DFT results

the aqueous oxidation of the Si-H bond of SiH-H on an edge of a ten-atom cage cut from silicon and capped with H, as on a (100) face (a cluster model of silicon) by H2O2 (3 further explicit waters, etchant at 1 mol/L, multistep oxidation) was studied in ωB97M-V/SMD//B3LYP-D4 (remark: this method missed its lab check; the change with temperature is unreliable), where its ΔG‡ at 80 °C (maximum rise in G from the reactants or any prior minimum) equals 147.4 kJ/mol and its log₁₀(k_TST/s⁻¹) per bond (80 °C, [etchant] = 1 M) equals -8.9.
Within ωB97M-V/SMD//B3LYP-D4, HF2⁻-mediated Si–Ge bond scission in the SiGe model cluster SiH(SiH3)2-GeH3 in water (3 added explicit waters, c(etchant) = 1 mol/L, along the associative path) (remark: this method missed its lab check; the change with temperature is unreliable; a lower path may exist; ωB97M-V's barriers for Ge and SiGe are far above those from measured etch rates) is found to have a ΔG‡ at 80 °C (maximum rise in G from the reactants or any prior minimum) of 121.3 kJ/mol and a log₁₀(k_TST/s⁻¹) per bond (80 °C, [etchant] = 1 M) of -5.1.